According to r²SCAN+U, Cs2KV3F12 (P-1) has a ΔEf of -3.2 eV per atom.
At the DFT (r2SCAN) level, Ag4AuF (P4/mmm) shows a ΔEf of -0.4 eV per atom.
According to DFT (r2SCAN), ScMgZnIn (Pmmm) has a ΔEf of -0.3 eV per atom.
At the DFT (r2SCAN) level, Rh2Pd2SbAs (P4mm) shows a ΔEf of -0.5 eV per atom.
At the r²SCAN+rVV10 level, Ca4GeBr4 (C2/m) shows a ΔEf of -1.8 eV per atom.
At the DFT (r2SCAN) level, Fe3Ni (Cmmm) shows a ΔEf of 0.0 eV per atom.
At the DFT (r2SCAN) level, FeCoGa (P-3m1) shows a ΔEf of -0.1 eV per atom.
According to DFT (r2SCAN), BaAgRu2O8 (C2/m) has a ΔEf of -1.2 eV per atom.
According to r²SCAN+rVV10, CsPbBr3 (P4/mbm) has a ΔEf of -1.5 eV per atom.
At the DFT (r2SCAN) level, Fe3Al2Ge3 (P-1) shows a ΔEf of 0.0 eV per atom.
According to DFT (r2SCAN), Ni5Pt7 (C2/m) has a ΔEf of -0.1 eV per atom.
At the r²SCAN+rVV10 level, C26H39Cl2DyN2O4 (C2) shows a ΔEf of -0.3 eV per atom.